Relaxed structures from a DFT study of interstitial C at the C core of the Frank partial of vacancy type in SiC (P63mc)

They can include metastable forms and reference structures, such as a clean host or a free molecule. Learned potentials proposed many of the starting structures, and made any amorphous part.

The defect in the dipole's cell (C361Si360), relaxed in r2SCAN:
721
Lattice="15.9459 -19.0004 0.0069 16.0182 19.0004 0.1043 0 0 12.3107" pbc="T T T"
Si 21.26 -10.867 0.048
C 15.939 -9.072 0.032
Si 19.474 -8.424 0.05
C 14.206 -6.496 0.049
Si 10.683 -5.619 0.027
C 21.253 -8.983 0.053
C 19.486 -6.539 0.07
Si 15.989 -5.93 0.066
Si 21.241 -5.859 0.074
C 16.041 -4.061 0.1
C 21.258 -3.994 0.093
C 10.744 -3.77 0.08
Si 12.569 -3.354 0.1
Si 17.802 -3.435 0.106
C 17.878 -1.563 0.145
Si 21.361 -0.911 0.148
C 8.93 2.863 0.11
Si 10.692 3.728 0.141
Si 21.241 3.99 0.145
Si 16.02 4.053 0.146
C 10.671 5.596 0.109
Si 7.107 5.767 0.07
C 16.002 5.927 0.12
C 21.269 5.85 0.107
Si 12.443 6.367 0.114
Si 17.763 6.571 0.114
C 7.122 7.67 0.066
C 12.464 8.249 0.095
C 17.765 8.465 0.092
Si 10.657 8.682 0.085
Si 15.989 9.078 0.091
C 10.665 10.564 0.066
C 12.707 -1.525 0.178
Si 10.994 -0.89 0.217
Si 16.138 -0.937 0.154
C 10.886 0.891 0.227
C 16.115 0.928 0.184
Si 14.373 1.541 0.192
Si 19.534 1.552 0.216
C 14.282 3.402 0.152
C 19.485 3.422 0.152
C 21.272 0.918 0.299
Si 8.911 0.967 0.322
C 25.256 0.462 1.348
Si 4.481 -2.277 1.441
C 4.419 -0.321 1.419
Si 0.774 0.333 1.444
Si 6.189 0.4 1.369
C 16.766 -16.744 1.484
C 18.604 -14.181 1.533
C 13.227 -14.039 1.506
Si 15.024 -13.486 1.52
C 15.04 -11.569 1.546
C 9.727 -11.107 1.521
Si 13.285 -10.829 1.539
C 7.947 -8.4 1.508
Si 11.522 -8.168 1.545
C 6.176 -5.685 1.487
Si 7.993 -5.279 1.488
C 8.038 -3.399 1.459
C 2.646 -2.889 1.453
Si 24.231 -1.103 1.539
C 30.885 -0.303 1.548
Si 27.182 0.531 1.484
C 6.262 2.386 1.547
Si 2.642 2.898 1.493
Si 20.388 -13.48 1.565
C 20.393 -11.561 1.582
Si 18.601 -10.981 1.567
C 18.599 -9.085 1.583
C 13.272 -8.94 1.557
C 23.927 -8.741 1.603
Si 16.831 -8.452 1.578
Si 22.121 -8.297 1.597
C 16.851 -6.565 1.602
C 22.123 -6.43 1.61
C 11.537 -6.293 1.566
Si 18.616 -5.932 1.612
Si 13.351 -5.844 1.592
Si 23.871 -5.707 1.601
C 18.654 -4.06 1.639
C 13.414 -3.995 1.635
C 23.849 -3.887 1.598
Si 15.193 -3.421 1.645
Si 20.402 -3.4 1.64
Si 9.847 -3.052 1.615
Si 25.503 -2.974 1.593
C 29.114 -2.932 1.571
C 27.359 2.52 1.568
Si 29.179 3.026 1.583
Si 8.004 3.319 1.64
Si 23.87 3.798 1.578
C 8.013 5.23 1.623
C 23.926 5.643 1.591
Si 25.748 5.997 1.605
Si 9.766 6.096 1.643
Si 20.408 6.508 1.643
C 9.794 7.982 1.627
Si 7.98 8.382 1.608
C 15.119 8.42 1.633
C 20.414 8.39 1.624
Si 23.991 8.713 1.613
Si 13.326 8.939 1.629
Si 18.654 9.079 1.626
C 13.321 10.84 1.608
C 18.646 10.981 1.608
Si 11.513 11.299 1.603
Si 22.204 11.406 1.607
Si 16.862 11.637 1.606
C 11.501 13.215 1.591
C 16.852 13.561 1.587
Si 13.223 14.089 1.583
Si 18.651 14.184 1.584
Si 14.975 16.758 1.561
C 15.282 -1.555 1.69
C 20.494 -1.541 1.68
Si 13.551 -0.923 1.71
Si 18.735 -0.935 1.688
C 13.516 0.92 1.721
C 18.69 0.929 1.743
Si 11.745 1.479 1.744
Si 16.95 1.562 1.719
C 11.65 3.302 1.682
C 16.887 3.438 1.687
C 22.085 3.36 1.688
Si 13.386 3.976 1.681
Si 18.633 4.056 1.685
C 13.358 5.831 1.656
C 18.633 5.932 1.656
Si 15.114 6.531 1.654
C 9.942 -1.215 1.777
Si 22.163 1.515 1.876
C 8.746 -0.104 2.036
C 7.262 -0.566 2.581
Si 24.474 1.274 2.833
Si 7.181 -2.515 2.904
C 14.03 -16.69 3.014
Si 15.859 -16.092 3.028
Si 12.375 -13.301 3.049
Si 8.853 -7.871 3.05
C 8.849 -5.979 3.037
Si 5.32 -4.949 3.016
C 5.351 -3.003 2.984
C 1.689 -0.316 2.983
C 28.055 -0.27 3.046
Si 3.515 0.324 2.967
C 3.552 2.26 3.032
C 15.904 -14.167 3.056
Si 17.701 -13.543 3.074
C 17.712 -11.625 3.099
C 12.381 -11.39 3.073
Si 15.939 -10.966 3.091
Si 21.26 -10.868 3.128
Si 10.635 -10.581 3.064
C 15.939 -9.072 3.11
C 21.255 -8.983 3.132
C 10.604 -8.694 3.076
Si 14.183 -8.372 3.102
Si 19.476 -8.425 3.127
Si 24.801 -8.037 3.142
C 14.208 -6.496 3.127
C 19.487 -6.539 3.147
C 24.805 -6.166 3.139
Si 15.991 -5.93 3.143
Si 10.676 -5.594 3.1
Si 26.526 -5.267 3.136
C 10.729 -3.732 3.149
Si 22.997 -3.313 3.136
C 26.498 -3.337 3.13
Si 28.161 -2.333 3.105
C 23.159 -1.417 3.11
Si 29.952 0.357 3.084
Si 5.356 2.975 3.072
C 24.69 3.092 3.096
Si 26.536 3.322 3.116
C 5.356 4.917 3.104
C 26.595 5.243 3.14
Si 23.068 6.325 3.141
C 7.122 7.666 3.147
C 23.072 8.198 3.15
C 10.665 10.563 3.144
C 21.305 10.844 3.149
C 15.977 10.983 3.148
Si 14.177 11.552 3.143
Si 19.541 11.588 3.146
C 14.153 13.495 3.125
C 19.535 13.509 3.127
Si 15.935 14.19 3.123
C 15.907 16.12 3.103
Si 17.731 16.757 3.097
Si 21.242 -5.859 3.151
C 16.042 -4.061 3.176
C 21.26 -3.994 3.17
Si 17.803 -3.435 3.183
Si 12.563 -3.348 3.176
C 17.877 -1.562 3.22
C 12.691 -1.521 3.249
Si 16.135 -0.935 3.226
Si 21.362 -0.911 3.224
C 8.968 2.856 3.196
C 14.278 3.405 3.224
C 19.485 3.423 3.228
Si 10.715 3.733 3.217
Si 21.241 3.99 3.222
Si 16.018 4.053 3.22
C 10.679 5.597 3.188
Si 7.105 5.76 3.152
C 16.001 5.928 3.196
C 21.269 5.85 3.184
Si 12.448 6.369 3.191
Si 17.762 6.571 3.19
C 12.465 8.25 3.172
C 17.765 8.465 3.169
Si 10.658 8.68 3.163
Si 21.319 8.953 3.16
Si 15.989 9.078 3.168
Si 10.974 -0.883 3.285
C 11.025 0.906 3.343
C 16.106 0.93 3.251
Si 14.36 1.545 3.254
Si 19.535 1.553 3.291
C 21.273 0.918 3.375
Si 9.206 1.006 3.447
Si 6.338 0.239 4.326
C 25.255 0.462 4.426
Si 7.979 -5.231 4.547
C 8.005 -3.321 4.492
C 2.631 -2.897 4.534
Si 4.46 -2.301 4.513
C 4.477 -0.347 4.452
Si 0.77 0.33 4.525
C 16.763 -16.745 4.564
C 18.602 -14.183 4.611
C 13.225 -14.039 4.584
Si 15.022 -13.485 4.597
Si 20.388 -13.486 4.641
C 15.038 -11.568 4.624
C 9.726 -11.108 4.599
Si 18.601 -10.981 4.645
Si 13.283 -10.827 4.616
C 13.27 -8.938 4.633
C 7.945 -8.398 4.586
Si 11.519 -8.161 4.619
C 11.534 -6.281 4.635
C 6.172 -5.676 4.562
C 29.113 -2.933 4.649
Si 24.23 -1.103 4.617
C 30.882 -0.304 4.629
Si 27.181 0.531 4.562
C 6.326 2.308 4.574
C 27.357 2.519 4.646
Si 2.639 2.895 4.569
Si 14.974 16.757 4.641
C 20.393 -11.564 4.66
C 18.6 -9.085 4.66
C 23.927 -8.742 4.68
Si 16.833 -8.453 4.655
Si 22.122 -8.296 4.674
C 16.854 -6.566 4.677
C 22.124 -6.429 4.687
Si 18.617 -5.932 4.688
Si 13.352 -5.841 4.666
Si 23.872 -5.706 4.679
C 18.657 -4.06 4.714
C 13.414 -3.993 4.707
C 23.849 -3.886 4.676
Si 15.195 -3.421 4.719
Si 20.404 -3.4 4.716
Si 9.827 -3.023 4.682
Si 25.503 -2.974 4.672
Si 29.177 3.026 4.661
Si 8.025 3.306 4.712
Si 23.87 3.798 4.656
C 8.02 5.219 4.699
C 23.925 5.643 4.668
C 13.364 5.837 4.735
C 18.633 5.932 4.733
Si 25.747 5.997 4.682
Si 9.77 6.093 4.721
Si 15.118 6.534 4.732
Si 20.408 6.508 4.721
C 9.795 7.979 4.705
Si 7.981 8.379 4.686
C 15.121 8.422 4.711
C 20.414 8.39 4.702
Si 23.99 8.715 4.691
Si 13.327 8.939 4.707
Si 18.653 9.078 4.704
C 13.321 10.84 4.686
C 18.643 10.978 4.688
Si 11.513 11.298 4.68
Si 22.205 11.412 4.685
Si 16.86 11.635 4.684
C 11.501 13.215 4.669
C 16.846 13.558 4.666
Si 13.222 14.088 4.662
Si 18.644 14.177 4.662
C 15.284 -1.556 4.762
C 20.497 -1.54 4.755
Si 13.554 -0.921 4.78
Si 18.738 -0.935 4.761
C 13.562 0.921 4.811
C 18.69 0.93 4.816
Si 16.949 1.563 4.79
C 11.667 3.314 4.768
C 16.886 3.439 4.762
C 22.084 3.359 4.766
Si 13.399 3.985 4.761
Si 18.632 4.056 4.762
C 9.952 -1.19 4.86
Si 11.821 1.498 4.852
Si 22.161 1.515 4.954
C 8.765 -0.076 5.117
C 7.284 -0.556 5.697
Si 24.473 1.274 5.911
Si 7.191 -2.509 5.99
Si 3.559 0.318 6.023
C 14.028 -16.69 6.092
Si 15.857 -16.091 6.103
C 15.901 -14.166 6.133
Si 17.697 -13.541 6.148
Si 12.374 -13.301 6.126
Si 10.633 -10.579 6.139
C 10.601 -8.691 6.148
Si 8.85 -7.859 6.122
C 8.842 -5.957 6.101
Si 5.321 -4.945 6.095
C 5.354 -2.998 6.062
C 1.713 -0.317 6.051
C 28.055 -0.27 6.125
C 3.57 2.252 6.095
Si 5.386 2.93 6.117
C 17.71 -11.624 6.175
C 12.38 -11.389 6.151
Si 15.938 -10.965 6.168
Si 21.261 -10.866 6.201
C 15.939 -9.072 6.186
C 21.256 -8.982 6.208
Si 14.184 -8.373 6.177
Si 19.476 -8.424 6.205
Si 24.802 -8.036 6.219
C 14.211 -6.498 6.198
C 19.487 -6.538 6.225
C 24.805 -6.165 6.217
Si 15.993 -5.931 6.217
Si 21.242 -5.859 6.229
Si 10.675 -5.587 6.169
Si 26.527 -5.266 6.214
C 16.048 -4.062 6.248
C 21.259 -3.994 6.248
C 10.727 -3.723 6.212
Si 12.566 -3.347 6.246
Si 22.996 -3.313 6.214
C 26.498 -3.336 6.208
Si 28.162 -2.333 6.183
C 23.158 -1.417 6.188
Si 29.952 0.357 6.162
C 24.69 3.092 6.174
Si 26.536 3.322 6.194
C 5.366 4.894 6.164
C 26.594 5.243 6.217
Si 7.109 5.75 6.226
Si 23.067 6.324 6.219
C 7.123 7.66 6.223
C 23.071 8.197 6.226
C 17.766 8.465 6.248
Si 10.658 8.68 6.241
Si 21.319 8.955 6.237
Si 15.989 9.079 6.247
C 10.665 10.563 6.222
C 21.306 10.847 6.226
C 15.977 10.983 6.228
Si 14.177 11.553 6.222
Si 19.541 11.589 6.224
C 14.153 13.495 6.204
C 19.536 13.511 6.205
Si 15.934 14.191 6.202
C 15.908 16.121 6.183
Si 17.732 16.757 6.177
Si 17.807 -3.436 6.257
C 17.888 -1.563 6.293
C 12.705 -1.521 6.322
Si 16.15 -0.936 6.296
Si 21.361 -0.911 6.302
C 16.128 0.929 6.331
Si 14.392 1.548 6.337
C 8.98 2.857 6.279
C 14.286 3.407 6.305
C 19.483 3.422 6.306
Si 10.726 3.739 6.3
Si 21.24 3.989 6.3
Si 16.024 4.056 6.299
C 10.682 5.599 6.268
C 21.268 5.849 6.262
C 16.004 5.929 6.275
Si 12.452 6.371 6.27
Si 17.764 6.572 6.269
C 12.466 8.251 6.251
Si 10.993 -0.879 6.361
C 11.052 0.91 6.423
Si 19.531 1.552 6.369
C 21.269 0.917 6.453
Si 9.236 1.018 6.539
Si 6.347 0.254 7.413
C 4.493 -0.342 7.53
C 25.255 0.462 7.504
C 16.767 -16.744 7.635
C 6.176 -5.673 7.641
Si 7.984 -5.231 7.625
C 8.017 -3.317 7.574
C 2.64 -2.893 7.614
Si 4.472 -2.295 7.594
Si 0.784 0.332 7.596
Si 27.181 0.531 7.64
Si 2.642 2.897 7.633
C 18.602 -14.18 7.679
C 13.225 -14.038 7.661
Si 15.022 -13.485 7.675
Si 20.384 -13.475 7.696
C 15.039 -11.569 7.701
C 20.39 -11.557 7.725
C 9.727 -11.107 7.675
Si 18.599 -10.978 7.718
Si 13.284 -10.828 7.694
C 18.598 -9.083 7.737
C 13.273 -8.94 7.709
Si 16.831 -8.451 7.732
C 7.945 -8.399 7.657
Si 11.523 -8.168 7.689
C 11.542 -6.294 7.697
Si 13.357 -5.848 7.735
Si 25.502 -2.973 7.749
C 29.116 -2.931 7.727
Si 24.23 -1.102 7.695
C 30.89 -0.302 7.704
C 6.326 2.318 7.65
C 27.357 2.52 7.723
Si 29.178 3.027 7.738
Si 23.869 3.798 7.734
C 23.925 5.643 7.746
C 11.501 13.216 7.747
C 16.85 13.56 7.744
Si 13.223 14.09 7.74
Si 18.649 14.181 7.74
Si 14.978 16.759 7.719
C 23.927 -8.74 7.756
Si 22.122 -8.295 7.752
C 16.851 -6.564 7.756
C 22.123 -6.429 7.765
Si 18.616 -5.931 7.767
Si 23.871 -5.706 7.756
C 18.654 -4.06 7.793
C 13.427 -4.001 7.77
C 23.849 -3.886 7.754
Si 15.205 -3.424 7.789
Si 20.403 -3.4 7.795
Si 9.843 -3.035 7.754
C 15.312 -1.56 7.828
C 20.495 -1.541 7.835
Si 13.594 -0.924 7.841
Si 18.736 -0.936 7.841
Si 8.027 3.299 7.794
C 16.886 3.437 7.843
C 22.084 3.359 7.843
Si 13.404 3.986 7.843
Si 18.633 4.055 7.842
C 8.022 5.214 7.78
C 13.366 5.837 7.814
C 18.634 5.932 7.812
Si 25.747 5.998 7.76
Si 9.771 6.093 7.8
Si 15.12 6.535 7.811
Si 20.408 6.508 7.799
C 9.794 7.979 7.783
Si 7.981 8.382 7.76
C 15.121 8.422 7.79
C 20.414 8.391 7.779
Si 23.99 8.714 7.765
Si 13.327 8.94 7.786
Si 18.653 9.079 7.783
C 13.322 10.841 7.765
C 18.645 10.98 7.767
Si 11.513 11.299 7.758
Si 22.207 11.413 7.763
Si 16.862 11.637 7.763
C 9.978 -1.202 7.93
C 13.585 0.919 7.885
C 18.691 0.928 7.899
Si 11.85 1.501 7.927
Si 16.952 1.561 7.876
C 11.673 3.313 7.852
Si 22.161 1.515 8.031
C 8.789 -0.095 8.195
C 7.312 -0.532 8.779
Si 24.473 1.274 8.989
C 5.375 -2.987 9.145
Si 7.215 -2.503 9.083
C 1.72 -0.31 9.127
Si 3.564 0.333 9.096
C 14.032 -16.689 9.168
Si 15.862 -16.091 9.179
C 15.905 -14.166 9.209
Si 17.702 -13.541 9.223
Si 12.376 -13.301 9.204
C 12.382 -11.39 9.228
Si 15.939 -10.965 9.245
Si 10.636 -10.581 9.217
C 10.608 -8.695 9.225
Si 8.856 -7.875 9.192
C 8.858 -5.988 9.165
Si 10.69 -5.621 9.23
Si 5.331 -4.94 9.175
C 28.057 -0.269 9.201
Si 29.956 0.358 9.237
C 3.562 2.27 9.162
Si 5.349 3.011 9.159
C 5.351 4.942 9.219
C 17.713 -11.624 9.252
Si 21.258 -10.866 9.275
C 15.939 -9.072 9.264
C 21.253 -8.981 9.285
Si 14.183 -8.372 9.256
Si 19.474 -8.423 9.282
Si 24.801 -8.036 9.297
C 14.206 -6.496 9.279
C 19.485 -6.538 9.303
C 24.805 -6.165 9.295
Si 15.99 -5.93 9.298
Si 21.241 -5.859 9.307
Si 26.527 -5.266 9.292
C 16.042 -4.061 9.33
C 21.258 -3.994 9.326
C 10.766 -3.774 9.256
Si 12.594 -3.365 9.311
Si 17.804 -3.435 9.338
Si 22.996 -3.313 9.292
C 26.498 -3.336 9.286
Si 28.162 -2.332 9.26
C 23.157 -1.417 9.266
C 24.69 3.092 9.252
Si 26.536 3.322 9.271
C 26.595 5.243 9.295
C 10.679 5.596 9.346
Si 7.103 5.771 9.293
C 21.269 5.85 9.34
Si 23.068 6.325 9.296
Si 12.45 6.369 9.348
Si 17.763 6.571 9.348
C 7.121 7.672 9.294
C 12.465 8.25 9.328
C 23.073 8.198 9.303
C 17.766 8.465 9.326
Si 10.658 8.682 9.318
Si 21.319 8.954 9.314
Si 15.989 9.079 9.325
C 10.665 10.564 9.299
C 21.307 10.846 9.303
C 15.978 10.985 9.306
Si 14.178 11.554 9.3
Si 19.544 11.592 9.301
C 14.155 13.497 9.282
C 19.543 13.517 9.283
Si 15.939 14.194 9.28
C 15.916 16.125 9.262
Si 17.744 16.764 9.256
C 17.882 -1.563 9.377
C 12.777 -1.543 9.371
Si 11.097 -0.906 9.38
Si 16.142 -0.938 9.383
Si 21.36 -0.912 9.381
C 16.12 0.927 9.418
Si 14.38 1.542 9.429
Si 19.533 1.552 9.449
C 8.975 2.835 9.372
C 14.283 3.403 9.388
C 19.485 3.422 9.385
Si 10.728 3.735 9.385
Si 21.241 3.989 9.378
Si 16.022 4.053 9.38
C 16.003 5.928 9.354
C 11.091 0.887 9.481
C 21.271 0.917 9.532
Si 9.299 0.992 9.6
Si 6.265 0.554 10.54
C 8.083 -3.41 10.624
C 4.5 -0.298 10.619
C 25.256 0.462 10.581
C 16.77 -16.742 10.714
C 13.227 -14.039 10.739
C 7.95 -8.4 10.736
C 6.184 -5.681 10.716
Si 8.005 -5.282 10.686
C 2.662 -2.876 10.695
Si 4.509 -2.265 10.674
Si 0.782 0.334 10.672
Si 27.182 0.531 10.717
C 6.254 2.488 10.687
Si 2.646 2.9 10.715
C 18.606 -14.18 10.76
Si 15.025 -13.485 10.752
Si 20.389 -13.479 10.783
C 15.04 -11.569 10.779
C 20.394 -11.56 10.809
C 9.728 -11.107 10.753
Si 18.601 -10.98 10.798
Si 13.285 -10.829 10.772
C 18.598 -9.084 10.815
C 13.272 -8.94 10.788
C 23.926 -8.739 10.835
Si 16.831 -8.452 10.81
Si 22.12 -8.296 10.83
Si 11.522 -8.168 10.772
C 16.85 -6.564 10.835
C 22.122 -6.429 10.843
C 11.536 -6.291 10.787
Si 18.615 -5.931 10.845
Si 13.352 -5.846 10.822
Si 23.871 -5.706 10.834
C 23.849 -3.887 10.831
Si 9.922 -3.149 10.807
Si 25.502 -2.974 10.827
C 29.116 -2.931 10.804
Si 24.23 -1.102 10.772
C 30.889 -0.301 10.78
C 27.359 2.52 10.801
Si 29.18 3.027 10.815
Si 23.87 3.798 10.811
C 8.014 5.245 10.844
C 23.926 5.644 10.824
Si 25.748 5.997 10.838
Si 7.979 8.384 10.838
Si 23.992 8.713 10.844
C 13.321 10.841 10.842
C 18.647 10.983 10.844
Si 11.513 11.299 10.836
Si 22.207 11.408 10.84
Si 16.864 11.64 10.84
C 11.501 13.216 10.824
C 16.857 13.567 10.822
Si 13.223 14.09 10.817
Si 18.659 14.192 10.818
Si 14.978 16.76 10.796
C 18.653 -4.06 10.872
C 13.416 -3.997 10.864
Si 15.197 -3.422 10.876
Si 20.402 -3.4 10.873
C 15.292 -1.559 10.922
C 20.494 -1.541 10.914
C 10.195 -1.354 10.909
Si 13.565 -0.929 10.943
Si 18.735 -0.936 10.922
Si 8.004 3.348 10.864
C 11.662 3.303 10.933
C 16.887 3.437 10.922
C 22.085 3.36 10.921
Si 13.394 3.979 10.923
Si 18.633 4.055 10.919
C 13.361 5.833 10.892
C 18.634 5.931 10.89
Si 9.766 6.102 10.875
Si 15.116 6.532 10.888
Si 20.408 6.508 10.876
C 9.794 7.985 10.858
C 15.12 8.421 10.867
C 20.415 8.39 10.856
Si 13.326 8.939 10.863
Si 18.654 9.08 10.861
C 9.012 -0.507 11.042
C 13.551 0.914 10.979
C 18.691 0.929 10.978
Si 11.797 1.483 11.031
Si 16.951 1.56 10.957
Si 22.162 1.515 11.11
C 7.908 -0.896 11.779
C 7.124 0.289 12.121
Si 24.474 1.275 12.066
C 14.032 -16.69 12.246
Si 5.342 -4.941 12.25
C 5.425 -2.959 12.218
Si 7.336 -2.678 12.169
C 1.706 -0.31 12.206
Si 3.54 0.338 12.191
Si 15.862 -16.091 12.258
C 15.906 -14.167 12.288
Si 17.703 -13.542 12.304
Si 12.376 -13.301 12.282
C 17.714 -11.625 12.331
C 12.382 -11.39 12.306
Si 15.94 -10.966 12.324
Si 10.636 -10.581 12.296
C 10.607 -8.695 12.307
Si 14.182 -8.372 12.335
Si 8.854 -7.875 12.278
C 8.85 -5.986 12.261
Si 28.162 -2.332 12.337
C 23.158 -1.417 12.343
C 28.056 -0.269 12.278
Si 29.955 0.358 12.315
C 3.56 2.27 12.255
Si 5.355 2.995 12.29
C 24.691 3.092 12.329
Si 26.537 3.322 12.349
C 5.358 4.929 12.326
C 15.913 16.124 12.337
Si 17.74 16.764 12.33
Si 24.801 -8.036 12.375
C 24.805 -6.165 12.372
Si 26.527 -5.266 12.369
Si 22.996 -3.313 12.369
C 26.498 -3.336 12.363
C 26.596 5.243 12.373
Si 23.068 6.325 12.374
C 23.073 8.199 12.382
Si 21.319 8.952 12.391
C 21.308 10.843 12.38
C 15.978 10.984 12.382
Si 14.178 11.553 12.377
Si 19.548 11.594 12.379
C 14.155 13.497 12.359
C 19.551 13.524 12.36
Si 15.938 14.194 12.356
